Relaxed structures from a DFT study of a free-standing 1.17 nm thick (001) film of TaAs (I41md); 8 atomic layers, unlike faces with the top one Ta-terminated, with 8.4 N atoms/nm² adsorbed in an ordered layer on the top face

They can include metastable forms, forms that only their symmetry keeps from distorting, and reference structures, such as a clean host or a free molecule. Many lattices were held, and may come from another functional.

A film (4 As, 1 N and 4 Ta atoms), relaxed in PBEsol:
9
Lattice="3.4446 0 0 0 3.4446 0 0 0 24.8" pbc="T T F"
As 0.015 1.735 7.438
Ta 1.738 0.012 8.447
As 0.015 0.024 10.396
Ta 1.737 1.749 11.377
As 1.738 0.028 13.311
Ta 0.015 1.752 14.258
As 1.737 1.786 16.193
Ta 0.015 0.065 17.447
N 1.738 0.085 18.406

A film (4 As, 1 N and 4 Ta atoms), relaxed in PBEsol:
9
Lattice="3.4446 0 0 0 3.4446 0 0 0 24.8" pbc="T T F"
As 0.016 1.727 7.47
Ta 1.739 0.005 8.481
As 0.016 0.005 10.426
Ta 1.739 1.727 11.398
As 1.739 0.005 13.338
Ta 0.016 1.727 14.296
As 1.739 1.727 16.193
Ta 0.016 0.005 17.374
N 0.016 1.727 18.332

A film (4 As, 1 N and 4 Ta atoms), relaxed in r2SCAN:
9
Lattice="3.4446 0 0 0 3.4446 0 0 0 24.8" pbc="T T F"
As 0.016 1.727 7.372
Ta 1.739 0.005 8.419
As 0.016 0.005 10.381
Ta 1.739 1.727 11.378
As 1.739 0.005 13.334
Ta 0.016 1.727 14.321
As 1.739 1.727 16.224
Ta 0.016 0.005 17.461
N 0.016 1.727 18.417
